{"formula": "tetragonal LiNiRhF₆", "sg": "P4₂nm", "xc": "r2SCAN+U", "volume [Å³ per atom]": 11.0}
{"formula": "TiNbB4", "sg": "P6/mmm", "xc": "r²SCAN", "volume [Å³ per atom]": 8.9}
{"formula": "orthorhombic MgP₂", "sg": "Pna2₁", "xc": "HSEsol", "volume [Å³ per atom]": 22.7}
{"formula": "rhombohedral Mg₂Co₃AlS₈", "sg": "R-3m", "xc": "r²SCAN", "volume [Å³ per atom]": 17.1}